{"formula": "trigonal MgZnO2", "sg": "P3m1, trigonal", "case": "under uniaxial strain of -1% in the [0001] direction", "xc": "DFT-PBEsol", "elastic strain energy [meV per atom]": 0.491, "stress along the uniaxial loading direction (positive for tension) [GPa]": -0.998}